When MoTiS3Se (space group R3m, no. 160) is calculated with DFT-LDA, the mean density of states in a window of roughly ±0.4 eV centred on EF is 0.345 states/eV per atom.
When S_{Se} in ordered CaSe0.25Te0.75 (space group Cmmm, no. 65) (1/4 substitution) is calculated with r2SCANh, the computed largest spacing between adjacent energy levels near the Fermi level is 2.426 eV and the computed gap between the highest occupied and lowest unoccupied levels is 2.426 eV.
We ran r2SCAN+D3(BJ) on a sheet of HfTaS2Se2 (space group P2/m) (2 layers) (remark: doubtful) and found that its work function Φ is 5.05 eV.
When the (001) PdNb6Ta5 surface (space group Immm, no. 71) (6.9 Å thick film) is calculated with DFT (PBEsol), the computed band-gap energy is 0.00 eV.
When the (100) Co2CaP2 surface (space group P4/nmm, no. 129) (11.5 Å thick film) is calculated with BEEF-vdW, the mean density of states in a window of roughly ±0.2 eV centred on EF is 0.639 states/eV per atom.
We ran r2SCAN meta-GGA on As substituting for S in Cs2SeS2 (space group Cmc21) (1 in 12) and found that its total spin magnetic moment of the cell is 1 Bohr magnetons and its largest on-site spin moment is 0.300 Bohr magnetons.
We ran HSE06 hybrid DFT on the (11-20) ZnRbP surface (space group P63/mmc, no. 194) (6.1 Å thick film) and found that its computed smallest valence-to-conduction band gap at the same k-point is 1.753 eV.
When Sc5RbTe2Se6 (space group Cm, no. 8) is calculated with DFT (PBEsol), the ΔHf is -1.58 eV per atom.
We ran HSE06 hybrid DFT on the (111) surface of EuPd3 (space group Pm-3m) (7.1 Å film) and found that its spin polarization around the Fermi energy is -8.03 % and its largest on-site spin moment is 6.942 Bohr magnetons.
We ran MS0 on AgNCS (space group P21/m) (remark: doubtful) and found that its directionally averaged hole effective mass (harmonic mean) is 0.680 m_e.
When AuNiMn4N2 (space group P-6m2, no. 187) is calculated with r2SCAN meta-GGA (remark: doubtful), the ΔHf is -0.29 eV per atom.
When the (110) GaPd4Y5 surface (space group P4/mmm, no. 123) (7.4 Å thick film) is calculated with HSE06 hybrid DFT (remark: doubtful: it includes the strain energy of another functional's geometry), the surface energy γ is 1.12 J/m^2.
When V_{Pb}^× (site 4 of 4) in Sn3Pb4S6Se (space group Cm, no. 8) (42-atom cell, chemical potentials of the pure elements) is calculated with SCAN (remark: doubtful: it includes the strain energy of another functional's geometry), the energy of formation is 1.26 eV.
When Mo2VC2 (space group R-3m, no. 166) is calculated with r2SCAN+SOC (remark: doubtful: it includes the strain energy of another functional's geometry), the ΔHf is -0.30 eV per atom.
When a neutral N vacancy (next to 2 In, 2 Sc and 2 Y) in Y2Sc5InN8 (space group P4/mmm) (32-atom cell, from the pure elements) is calculated with DFT-LDA (remark: doubtful: it includes the strain energy of another functional's geometry), the energy of formation is 2.31 eV.
We ran DFT (PBEsol) on Nb5Ta8 (space group P-1, no. 2) and found that its ΔHf is 0.00 eV per atom.